| formula | system | theory | remark | energy with respect to the bulk monoclinic (P21/c) phase and isolated H2O at 0 K [meV per cation] | bulk energy of the parent phase with respect to monoclinic P21/c bulk [meV per cation] |
|---|---|---|---|---|---|
| free-standing (001) slab of antipolar orthorhombic (Pbca) Hf0.5Zr0.5O2 with 6 cation layers | indexed with a = 10.0 Å, b = 5.2 Å, c = 5.1 Å, alternating Hf/Zr layers, coverage of 5 H2O per 53 Å² surface cell on each side | r²SCAN+rVV10 | not checked against measurements | -81.5 | 22.0 |
| T-phase (P42/nmc) HfO2 (101) film with 5 layers of metal ions and vacuum on both sides | reference cell for hkl: 3.6 × 3.6 × 5.2 Å, adsorbate loading per face: 1 H2O per 45 Å² | r²SCAN+rVV10 | not checked against measurements | 374.1 | 127.8 |
| T-phase (P42/nmc) ZrO2 (101) film with 8 layers of metal ions and vacuum on both sides | reference cell for hkl: 3.6 × 3.6 × 5.2 Å, adsorbate loading per face: 4 H2O per 45 Å² | LDA on r²SCAN+rVV10 geometries | not checked against measurements | -59.1 | 54.7 |